DFT results

[PBE] orthorhombic Al₅P₄Sb [Imm2]: ΔH_f = -0.5 eV atom⁻¹
[PBE] cubic gold [Fm3̄m], neutral oxygen interstitial, supercell of 27 atoms: maximum atomic displacement in the host lattice = 0.298 Å
[PET-OMAD-S+D3(BJ) (machine-learned potential)] rhombohedral antimony triselenide [R3̄m], neutral antimony-on-selenium antisite defect (6-fold site), Sb-rich environment, 35 atoms per supercell: energy of formation = 0.6 eV
[PBE] matlockite-type BaFCl: calculated largest spacing between adjacent energy levels near the Fermi level = 5.398 eV, calculated energy separation between the highest filled and lowest empty states = 5.398 eV